When Gd-doped polar orthorhombic Hf0.5Zr0.5O2 (Pca2₁) with Gd on 6.25% of cation sites and charge-compensating vacancies on 1.56% of O sites ((111) film at -1% biaxial strain, one quasi-random Hf15Zr15Gd2O63 cell) is calculated with r2SCAN (remark: not checked against measurements), the mean static dielectric constant at fixed strain is 23.1, the clamped out-of-plane dielectric constant of the film (static) is 23.5, the average high-frequency dielectric constant ε_∞ is 4.82, the ε_11^S (static, a = long axis) is 20.0, the ε_b at fixed strain (static) is 24.4 and the static relative permittivity ε_r along the polar c-axis at constant strain is 24.9.
We ran r2SCAN on monoclinic (P21/c) Hf0.75Zr0.25O2 with Ba on 3.12% of the cation sites and compensating vacancies on 1.56% of the O sites (stress-free, one quasi-random Hf23Zr8BaO63 cell) and found that its mean static dielectric constant at fixed strain is 18.7, its smallest eigenvalue of the static ε_r tensor at zero strain change is 15.6, its intermediate principal low-frequency dielectric constant at constant strain, ionic plus electronic is 19.8 and its largest principal low-frequency dielectric constant, clamped (fixed strain) is 20.6.
We ran r2SCAN+rVV10 on tetragonal P42/nmc HfO2 with Sc substituting 6.25% of the cation sites and charge-compensating vacancies on 1.56% of the O sites (clamped to the polar phase's (111) plane at -2% biaxial strain, in its own lowest orientation, one quasi-random Hf30Sc2O63 cell) (remark: this method missed its lab check; the tetragonal cell is distorted, and is tetragonal only on average) and found that its mean static dielectric constant at fixed strain is 34.0, its static permittivity normal to the film at fixed strain, with its fourfold axis at about 55° to the film's normal is 35.5, its smallest eigenvalue of the static ε_r tensor at zero strain change is 18.1, its intermediate principal low-frequency dielectric constant at constant strain, ionic plus electronic is 38.9 and its largest principal low-frequency dielectric constant, clamped (fixed strain) is 45.1.
When anatase TiO2 with 2 La for Ti and 1 O vacancy in 24 formula units (lowest arrangement found, stress-free, space group Pmm2, the ideal anatase cell's axes a ≤ b, single domain at 0 K and fixed strain) is calculated with r2SCAN+rVV10 with PBEsol's Born charges and ε∞ (remark: this method missed its lab check; the anatase cell is partly reconstructed; the cell is polar, so this may be a frozen ferroelectric's response; its symmetry isn't settled), the average static dielectric constant is 48.7, the static dielectric constant along a is 63.1, the static κ along the b axis is 56.5 and the total (ionic + electronic) dielectric constant in the c direction is 26.3.
We ran r2SCAN on t-phase Hf0.5Zr0.5O2 (space group P42/nmc) with 12.5 cation% Ti (clamped to the polar phase's (001) plane at 0% biaxial strain, in its own lowest orientation, one quasi-random Hf14Zr14Ti4O64 cell) (remark: the same calculation in r2SCAN+rVV10 missed its lab check; the tetragonal cell is distorted, and is tetragonal only on average) and found that its mean static dielectric constant at fixed strain is 40.6, its clamped out-of-plane static dielectric constant with the c axis lying in the film plane is 50.9, its smallest eigenvalue of the static ε_r tensor at zero strain change is 18.7, its intermediate principal low-frequency dielectric constant at constant strain, ionic plus electronic is 49.3 and its largest principal low-frequency dielectric constant, clamped (fixed strain) is 53.7.
When Hf0.5Zr0.5O2:(Ga,Nb) in the polar Pca2₁ phase, on 12.5% and 12.5% of cation sites respectively (stress-free, one quasi-random Hf12Zr12Ga4Nb4O64 cell) is calculated with PBEsol, the mean static dielectric constant at fixed strain is 28.2, the ε_11^S (static, a = long axis) is 21.8, the ε_b at fixed strain (static) is 31.4 and the static relative permittivity ε_r along the polar c-axis at constant strain is 31.3.
When P21/c ZrO2 with 6.25% of the cations replaced by Ce (clamped to the polar phase's (001) plane at +1% biaxial strain, in its own lowest orientation, one quasi-random Zr30Ce2O64 cell) is calculated with r2SCAN (remark: not checked against measurements), the mean static dielectric constant at fixed strain is 21.9, the static relative permittivity perpendicular to the film plane, strain held fixed, long axis along the normal and twofold axis lying in the plane is 18.2, the average high-frequency dielectric constant ε_∞ is 5.00, the smallest eigenvalue of the static ε_r tensor at zero strain change is 17.9, the intermediate principal low-frequency dielectric constant at constant strain, ionic plus electronic is 23.7 and the largest principal low-frequency dielectric constant, clamped (fixed strain) is 24.1.
We ran r2SCAN on P21/c Hf0.5Zr0.5O2 with 6.25% of the cations replaced by Sc, charge-balanced by O vacancies at 1.56% site concentration (clamped to the polar phase's (001) plane at +2% biaxial strain, in its own lowest orientation, one quasi-random Hf15Zr15Sc2O63 cell) (remark: not checked against measurements) and found that its mean static dielectric constant at fixed strain is 18.6, its low-frequency clamped dielectric constant normal to the film, long and twofold axes in-plane is 20.7, its average high-frequency dielectric constant ε_∞ is 4.65, its smallest eigenvalue of the static ε_r tensor at zero strain change is 16.0, its intermediate principal low-frequency dielectric constant at constant strain, ionic plus electronic is 19.0 and its largest principal low-frequency dielectric constant, clamped (fixed strain) is 20.8.
When Sn-substituted anatase TiO2 (1 Sn on Ti sites per 8 formula units) (stress-free, space group P-42m, the ideal anatase cell's axes a ≤ b, single domain at 0 K and fixed strain) is calculated with LDA (remark: the same calculation in r2SCAN+rVV10 missed its lab check), the average static dielectric constant is 40.6, the static dielectric constant along a is 49.3, the static κ along the b axis is 49.3 and the total (ionic + electronic) dielectric constant in the c direction is 23.1.
We ran PBEsol on a superlattice built from repeated rutile TiO2/ZrO2 (110) bilayers (2 and 1 cation planes in turn, stress-free, space group P-1, the ideal rutile cell's axes a ≤ b, single domain at 0 K and fixed strain) (remark: the same calculation in r2SCAN+rVV10 missed its lab check; the rutile cell can't hold a distortion that may lower it; undoped rutile TiO2 comes out much too soft) and found that its average static dielectric constant is 73.8, its cross-plane static dielectric constant κ is 81.2, its static dielectric constant along a is 52.4, its static κ along the b axis is 58.5 and its total (ionic + electronic) dielectric constant in the c direction is 111.
We ran r2SCAN+rVV10 with PBEsol's Born charges and ε∞ on TiO2:Zr (rutile, 1 Zr_Ti in 8 f.u.) ((110) film clamped to the lattice of MoO2, space group Cm, the ideal rutile cell's axes a ≤ b, single domain at 0 K and fixed strain) (remark: this method missed its lab check; for one orientation of the dopants; the cell is polar, so this may be a frozen ferroelectric's response; undoped rutile TiO2 comes out much too soft) and found that its average static dielectric constant is 59.8, its static ε_r perpendicular to the film surface is 75.4, its static dielectric constant along a is 53.9, its static κ along the b axis is 53.9 and its total (ionic + electronic) dielectric constant in the c direction is 71.5.
We ran LDA on O-deficient orthorhombic Pca2_1 ZrO2 with uncompensated vacancies on 3.12% of the O sites (stress-free, Zr32O62 cell) (remark: not checked against measurements) and found that its mean static dielectric constant at fixed strain is 24.5, its average high-frequency dielectric constant ε_∞ is 6.09, its ε_11^S (static, a = long axis) is 21.8, its ε_b at fixed strain (static) is 26.5 and its static relative permittivity ε_r along the polar c-axis at constant strain is 25.3.